DFT results

compound, symmetry, method, volume [Å³ per atom]
CuFeF₆, P4₂nm, r2SCAN, 11.9
LaAuCdAs₂, P2/m, r2SCAN+rVV10, 23.8